Compound & Symmetry & Case & Theory & Energy in RPBE above the mixture of its competing phases [meV per atom] \\
\hline
Li2Cu2Co5O10 & P-3m1 & compare: mixture & RPBE against the same mixture & 16 \\
Ni₃PdS₄ & P4₂/m, No. 84 & compare: mixture & RPBE against the same mixture & 14 \\
KNiBr₃ & P6₃/mmc, No. 194 & compare: mixture & RPBE against the same mixture & 30 \\
SmMnB₂ & Pnma, No. 62 & compare: mixture & RPBE against the same mixture & 102 \\
Pr₃MgBi₅ & P6₃/mcm, No. 193 & compare: mixture & RPBE against the same mixture & 59 \\
BePt(CN)₂ & R3m, No. 160 & compare: mixture & RPBE against the same mixture & 307 \\
α-MoSi2 & I4/mmm & compare: mixture & RPBE against the same mixture & -144 \\
Mg₂Ru₅Sn₃ & C2/m, No. 12 & compare: mixture & RPBE against the same mixture & 29 \\